DFT results

- elpasolite (dipotassium sodium hexafluoroaluminate), neutral K-site vacancy, 40-atom cell, chemical potentials of the pure elements: DFT (PBEsol) formation enthalpy 6.55 eV
- InGa2SbAs2 [P3m1, #156], neutral Sb-site vacancy, 24-atom cell, chemical potentials of the pure elements: MACE-MPA-0 (machine-learned potential) formation enthalpy 2.16 eV
- Ti4ZnSiC2 [P-6m2, #187], neutral Ti-site vacancy (site 2 of 2), 32-atom cell, chemical potentials of the pure elements: DFT (PBE) formation enthalpy 4.48 eV
- VW2N3 [R32, #155], neutral vanadium-site vacancy, 24-atom cell, chemical potentials of the pure elements: RPBE (remark: doubtful: it includes the strain energy of another functional's geometry) formation enthalpy -0.41 eV
- C [Fd-3m], neutral C interstitial, 54-atom cell, from the pure elements: DFT (r2SCAN) formation enthalpy 12.26 eV
- GaP (gallium phosphide) [R-3m, #166], neutral P-site vacancy, 28-atom simulation cell, P-rich chemical potentials: rSCAN (remark: doubtful: it includes the strain energy of another functional's geometry) formation enthalpy 2.97 eV
- Ga4TeSe2S [P3m1], neutral H interstitial, 32-atom cell, from the pure elements: PBE+D3(BJ) formation enthalpy 1.71 eV
- In2GaAlSb4 [Pm, #6], neutral Sb self-interstitial, 32-atom cell, chemical potentials of the pure elements: DFT (r2SCAN) (remark: doubtful: it includes the strain energy of another functional's geometry) formation enthalpy 2.26 eV